Computed values

Compound & Symmetry & System & Functional & Remark & Result \\
\hline
the gas-phase ion-pair formation e⁻ + InHF2 → InF2⁺ + H⁻ + e⁻ & - & - & r2SCAN-D4//ωB97X-D3(BJ) & not checked against measurements & E$_{th}$ (thermochemical, 0 K) 11.20 eV \\
InP & - & v$_{\mathrm{P}}$ defect, q = +2, S = 1/2, approximately C_3v symmetry & r2SCAN on HSE06 geometries & this charge is never the stable one & integrated spin density summed over all In sites 0.69 electrons; integrated spin density summed over all P sites 0.30 electrons \\
gaseous BiOF & - & name: fluorooxobismuth & ωB97M-V//ωB97X-D3(BJ) & - & 2S+1 (ground state) 1 \\
the gas-phase dissociative ionization e⁻ + BCl3(PMe3) → BCl3 + PMe3⁺ + 2 e⁻ & - & - & r2SCAN-D4//ωB97X-D3(BJ) & not checked against measurements & E$_{th}$ (thermochemical, 0 K) 8.82 eV \\
gaseous CoCl(CO)3 & - & name: tricarbonylchlorocobalt & ωB97X-D3(BJ) & a ground state's spin is unsure & Hirshfeld charge on Co 0.08 e; Hirshfeld charge on Cl -0.32 e; Hirshfeld charge per carbonyl ligand 0.08 e; Hirshfeld spin density on Co 1.85; Hirshfeld spin density on Cl 0.14; Hirshfeld spin population per carbonyl ligand 0.00 \\
amorphous In-Ga-Zn oxide (In:Ga:Zn = 1:1:2) & - & In atom (bonded to 6 O at 2.10 to 2.28 Å) (the lower in coupling of 2 such), defect-free, quenched sample 6 & LAK on r2SCAN geometries & such values missed their lab check, which had only other elements; a learned potential made the glass & ¹¹⁵In quadrupolar coupling constant C_Q -116 MHz \\
a-InGaZnO$_{4}$ & - & Zn atom (neighbours O at 1.94, 1.96 and 2.07 Å; H at 1.62 Å; nearest metal Ga at 2.85 Å; 1.62 Å from the defect) at interstitial H (charge -1; as H on metal; nearest metals Zn at 1.6 Å, Ga at 1.8 Å, Ga at 2.7 Å, In at 3.1 Å and Ga at 3.3 Å) & DFT-r2SCAN & such values missed their lab check; a learned potential made the glass; usually not the lowest form at this charge & ⁶⁷Zn NMR quadrupolar coupling parameter C_Q 20.6 MHz; asymmetry η$_{Q}$ of the quadrupole coupling tensor 0.14 \\
amorphous oxide with a metal composition of In:Ga:Zn = 3:1:2 & - & Ga atom (bonded to 4 O; 2.89 Å from the defect) at interstitial H (charge -1; as H on metal; nearest metals Zn at 1.7 Å, In at 2.0 Å, Ga at 2.9 Å, Zn at 2.9 Å and Zn at 3.2 Å) & DFT-r2SCAN & such values missed their lab check; a learned potential made the glass; usually not the lowest form at this charge; the sign means little, as η is near 1 & C_Q(⁷¹Ga) -9.1 MHz; asymmetry η$_{Q}$ of the quadrupole coupling tensor 0.96 \\
reaction AlH$_{3}$Cl* + TaCl$_{4}$* → TaHCl$_{4}$* + AlH$_{2}$Cl* on the Al-terminated Al$_{3}$Ta(110) surface & - & - & harmonic transition-state theory on rev-vdW-DF2 & this method missed its lab check on barriers; a lower path, on which other bonds change too, may exist & log10 of the backward rate constant in site⁻¹ s⁻¹ at 300 °C and unit coverages 6.8 \\
Rh(111) (clean surface) & - & Cl atom (bonded to Al, and to Rh of the surface) of intact adsorbed AlMe2Cl, surface coverage 1.01 nm⁻² & RPBE ΔSCF on r2SCAN+rVV10 geometries & not checked against measurements; partly dissociated, with a bond stretched by over 18%; at best metastable, as a reacted form is lower & core-level Cl 2p3/2 binding-energy shift (relative to Cl bonded to Al in gaseous AlMe2Cl, after adding the adsorbate-free surface's work function) -1.78 eV \\
aqueous-phase Si–O bond scission by HF + H$_{3}$O⁺ in the SiO$_{2}$ model cluster Si(OH)$_{2}$F-OSiH$_{3}$ & - & extra explicit H2O: 3, etchant: 1 mol/L, preassociated, mechanism: associative & ωB97M-V/SMD//B3LYP-D4 & this method missed its lab check & Gibbs free energy of the reactant complex relative to the separated reactants at 25 °C 25.5 kJ/mol; Gibbs free energy of the first transition state (Si-F bond formation and H transfer) relative to the separated reactants at 25 °C 53.1 kJ/mol; G(first intermediate, adduct) − G(separated reactants) at 25 °C 29.8 kJ/mol; Gibbs free energy change from the separated reactants to the second intermediate, an adduct, at 25 °C 29.8 kJ/mol; Gibbs energy ΔG of the Si–O bond-breaking transition state TS3 at 25 °C referenced to infinitely separated reactants 38.6 kJ/mol; ΔG(separated reactants → product complex) at 25 °C 19.1 kJ/mol \\
ZnTe & F-43m, #216 & Zn-site Sc at the (111) ISF, q = +1 & HSE06 on r2SCAN geometries & not checked against measurements & dopant segregation energy at the site closest to the fault plane, taken from the side of the polar fault with the lower dopant energy, negative values meaning segregation is favored -0.048 eV \\
near-interface O dangling bond back-bonded to three Hf for amorphous HfO$_{2}$ on monolayer WS$_{2}$ & - & d$_{int}$ = 1.5 Å (in a-HfO$_{2}$, from interface #2) & HSE06+D3(BJ) & one site in one model; a metastable level; the defect moves or rebonds away from this site; this method missed its lab check; includes rebonding & ΔQ = (Σ m$_{i}$ ΔR_i²)^½ between charge states +1 and 0 5.1 amu^½ Å \\
amorphous SiO$_{2}$ with a surface OH concentration of 4.1 × 10¹⁴ cm⁻² & - & etch step (*O)3SiF + HF(g) + HF(g) → (*O)2SiF2 + *OH + HF(g) (HF breaking the Si-O back bond, with a second HF as the proton's relay), Si site, starting bonds (Å): F 1.56, O 1.61, O 1.62, O 1.63, cell 1.45 nm² & r2SCAN+rVV10 & one patch of a glass that a learned potential made; one site of one small amorphous model; the surface is metastable, as it has a lower form & bond length of the newly formed Si–F bond in the product state 1.58 Å; bond length of the newly formed O–H bond in the product state 0.97 Å \\
the gas-phase dissociative electron attachment e⁻ + SnH3 → SnH2⁻ + H & - & - & ωB97M-V//ωB97X-D3(BJ) & not checked against measurements & E$_{th}$ (thermochemical, 0 K) 0.90 eV \\
bare Cu(111) versus amorphous SiO2 with 4.1 OH per nm² & - & initial uptake of isopropoxodimethylaluminium after the inhibitor bis(dimethylamino)dimethylsilane (100 Pa; a layer with a one-molecule gap in each cell wherever it stays), precursor at 10 Pa & transition-state theory on r2SCAN+rVV10 (no better than guessing on published processes) & this method missed its lab check on sticking probabilities; first steps on ideal surfaces, not a film's selectivity; one patch of a glass that a learned potential made; the reference surface relaxed to a lower form; the slab has a lower form; this approach missed its lab check on selectivity; uptake on Cu(111) may be too high; uptake on SiO2 may be too high & orders of magnitude by which uptake on Cu(111) is faster than on SiO$_{2}$ at 150 °C 0.1; orders of magnitude by which uptake on Cu(111) is faster than on SiO$_{2}$ at 250 °C 0.3; orders of magnitude by which uptake on Cu(111) is faster than on SiO$_{2}$ at 350 °C 0.7 \\
isolated slab with 6 metal-atom layers built from bulk antipolar Pbca HfO$_{2}$ in the (100) orientation & - & Miller indices refer to a 10.0 × 5.2 × 5.0 Å cell, 2×1 supercell, clean surfaces & r2SCAN+rVV10 & not checked against measurements & mean cation q$_{Bader}$ (cation layer 1 from the surface, two-face average) 2.57 e; mean cation q$_{Bader}$ (cation layer 2 from the surface, two-face average) 2.65 e; mean cation q$_{Bader}$ (cation layer 3 from the surface, two-face average) 2.66 e \\
a 4-layer stack of WSe2 in AbA CaC AcA CbC stacking & - & sites lettered from the bottom, anions in capitals & rev-vdW-DF2 & not checked against measurements & calculated energy band gap 1.1 eV \\
Ba/F co-substituted rutile TiO$_{2}$ (1 Ti-site Ba and 2 O-site F per 16 f.u.) & - & lowest-energy configuration found, relaxed to zero stress, space group P1, parent rutile axes with a ≤ b & PBEsol on r2SCAN+rVV10 geometries & not checked against measurements; the rutile cell is partly reconstructed; the rutile cell can't hold a distortion that may lower it & average titanium Born charge along a 5.68 e; average Z*$_{bb}$(Ti) 5.59 e; avg. Ti Born effective charge (BEC, cc component) 6.80 e; average barium Born charge along a 2.91 e; average Z*$_{bb}$(Ba) 2.93 e; avg. Ba Born effective charge (BEC, cc component) 3.57 e \\
gaseous CHF2OCH3 & - & name: difluoromethyl methyl ether & PBE0-D3(BJ)//ωB97X-D3(BJ) & - & vertical ionization energy 11.57 eV; adiabatic ionisation energy 10.81 eV \\
breakdown of CH$_{3}$CH(C)OH already adsorbed on cobalt (0001) into CH$_{3}$CHC* and OH* & - & - & optB88-vdW//rev-vdW-DF2 & the same calculation in rev-vdW-DF2 missed its lab check & reaction barrier measured from the adsorbed reactant 0.61 eV \\
AlN(0001), with OH on three in four of the top Al atoms and H2O on the rest & - & band of the O-H stretch of hydrogen-bonded OH bonded to Al (one mode per cell), 1.0 nm² cell & r2SCAN+rVV10 & not checked against measurements; the slab has an unscreened polarization field; noisy force constants & infrared intensity per cell for polarization perpendicular to the surface 7.3 km/mol \\
a free-standing (110) film of 8 cation layers cut from polar orthorhombic (Pca21) Hf0.5Zr0.5O2 & - & polar axis c, Hf and Zr in alternate planes, with 3 × (O replaced by 2 F) on each face per 37 Å² cell & r2SCAN+rVV10 & not checked against measurements; it may have no barrier to the lower form; only metastable & tensile surface stress along the 5.06 Å in-plane lattice vector (compression negative) -1.00 N/m; surface stress component perpendicular to the 5.06 Å axis (positive in tension) -1.64 N/m; magnitude of the surface shear stress along the 5.06 Å cell edge 0.00 N/m \\
reaction SiF$_{2}$(OH)(g) + e⁻ → SiF(OH)⁺(g) + F(g) + 2e⁻ & - & - & r2SCAN-D4//ωB97X-D3(BJ) & not checked against measurements & E$_{th}$ (thermochemical, 0 K) 14.36 eV \\